DFT-r2SCAN predicts that ordered Sn0.25Ge0.25Si0.5O2 (P3m1, trigonal) has a length of lattice vector a of 5.551 Å, a c lattice constant of 9.183 Å, a D_calc of 2.544 g/cm3 and an average distance from each atom to its closest neighbor of 1.647 Å.
DFT-PBEsol predicts that Ag5CuSn2 (P21/m, monoclinic) (ε_[001] = +2.4%, uniaxial) has a distance from silver to the furthest atom in its first coordination sphere of 3.164 Å and a mean lateral strain ε_lat of -0.853 %.
DFT-PBE predicts that Be3InPAs2 (P-6m2, hexagonal) has an average volume per atom of 17.3 Å^3/atom.
DFT (LDA) gives spinel Mg2VO4 (non-spin-polarized) a length of lattice vector a of 8.240 Å, a D_calc of 3.883 g/cm3 and an average distance from each atom to its closest neighbor of 1.871 Å. Experiment gives Mg2VO4 (spinel, Fd-3m) a = 8.386 Å and a density of 3.66 g/cm³ (X-ray density).